Within r²SCAN, Ho5S7 (space group C2/m) is found to have a ρ_0λ of 63.1 10⁻¹⁶ Ω m², a best-axis resistivity scaling figure of merit ρ_0 × λ of 28.1 10⁻¹⁶ Ω m², a ρλ along the worst axis of 290.4 10⁻¹⁶ Ω m² and a signed spin polarisation of the current (majority +, minority −) of 0.00 %.
skutterudite LaFe4As12 was studied in r²SCAN, where its ρ_0λ equals 67.9 10⁻¹⁶ Ω m², its best-axis resistivity scaling figure of merit ρ_0 × λ equals 67.9 10⁻¹⁶ Ω m², its ρλ along the worst axis equals 67.9 10⁻¹⁶ Ω m² and its signed spin polarisation of the current (majority +, minority −) equals -53 %.
Within r²SCAN, Sc3Ti5N8 (space group R-3m) is found to have a ρ_0λ of 10.5 10⁻¹⁶ Ω m², a best-axis resistivity scaling figure of merit ρ_0 × λ of 10.4 10⁻¹⁶ Ω m², a ρλ along the worst axis of 10.8 10⁻¹⁶ Ω m² and a signed spin polarisation of the current (majority +, minority −) of 0.00 %.
Sc8RuAg2 (space group C2/m) was studied in r²SCAN, where its ρ_0λ equals 91.1 10⁻¹⁶ Ω m², its best-axis resistivity scaling figure of merit ρ_0 × λ equals 74.4 10⁻¹⁶ Ω m², its ρλ along the worst axis equals 128.8 10⁻¹⁶ Ω m² and its signed spin polarisation of the current (majority +, minority −) equals 0.00 %.
W5Al (space group Cmmm) was studied in r²SCAN, where its ρ_0λ equals 16.1 10⁻¹⁶ Ω m², its best-axis resistivity scaling figure of merit ρ_0 × λ equals 12.9 10⁻¹⁶ Ω m², its ρλ along the worst axis equals 22.7 10⁻¹⁶ Ω m² and its signed spin polarisation of the current (majority +, minority −) equals 0.00 %.
MnCo2Ga4 (space group R-3m) was studied in r²SCAN, where its ρ_0λ equals 15.2 10⁻¹⁶ Ω m², its best-axis resistivity scaling figure of merit ρ_0 × λ equals 10.5 10⁻¹⁶ Ω m², its ρλ along the worst axis equals 142.0 10⁻¹⁶ Ω m² and its signed spin polarisation of the current (majority +, minority −) equals 0.00 %.
Y4AsTe3 (space group Cmmm) was studied in r²SCAN, where its ρ_0λ equals 27.5 10⁻¹⁶ Ω m², its best-axis resistivity scaling figure of merit ρ_0 × λ equals 24.7 10⁻¹⁶ Ω m², its ρλ along the worst axis equals 33.4 10⁻¹⁶ Ω m² and its signed spin polarisation of the current (majority +, minority −) equals 0.00 %.
TiBi2H (space group R3m) was studied in r²SCAN, where its ρ_0λ equals 13.4 10⁻¹⁶ Ω m², its best-axis resistivity scaling figure of merit ρ_0 × λ equals 9.0 10⁻¹⁶ Ω m² and its signed spin polarisation of the current (majority +, minority −) equals 0.00 %.
Within r²SCAN+rVV10, HgBi2 (space group P-3m1) is found to have a ρ_0λ of 23.8 10⁻¹⁶ Ω m², a best-axis resistivity scaling figure of merit ρ_0 × λ of 20.5 10⁻¹⁶ Ω m², a ρλ along the worst axis of 25.8 10⁻¹⁶ Ω m² and a signed spin polarisation of the current (majority +, minority −) of 0.00 %.
Mn3Co4Si (space group I4/mmm) was studied in r²SCAN, where its ρ_0λ equals 17.9 10⁻¹⁶ Ω m², its best-axis resistivity scaling figure of merit ρ_0 × λ equals 16.8 10⁻¹⁶ Ω m², its ρλ along the worst axis equals 20.6 10⁻¹⁶ Ω m² and its signed spin polarisation of the current (majority +, minority −) equals 100 %.
La3PbC (space group Pm-3m) was studied in r²SCAN+rVV10, where its ρ_0λ equals 25.0 10⁻¹⁶ Ω m², its best-axis resistivity scaling figure of merit ρ_0 × λ equals 25.0 10⁻¹⁶ Ω m², its ρλ along the worst axis equals 25.0 10⁻¹⁶ Ω m² and its signed spin polarisation of the current (majority +, minority −) equals 0.00 %.